Formula & Case & Functional & Remark & ⁶⁷Zn quadrupolar coupling constant C_Q [MHz] & EFG tensor asymmetry \\
\hline
amorphous InGaZnO4 (cooled at 270 K/ps) & Zn atom (with a share of the trapped electrons; neighbours O at 1.91, 1.94 and 2.07 Å; nearest metal In at 2.66 Å; 1.99 Å from the defect) at an O vacancy holding one H (charge -1; as H on metal; the missing O was bonded to 1 In and 3 Zn; nearest metals In at 1.6 Å, In at 1.8 Å, Zn at 2.0 Å, Zn at 3.6 Å and In at 3.9 Å) & LAK on r2SCAN geometries & such values missed their lab check; a learned potential made the glass; metals trap two of the electrons, and in HSE06 such forms are almost never as stable as charge +1; includes a lasting rearrangement of the glass; the sign means little, as η is near 1 & -15.9 & 0.96 \\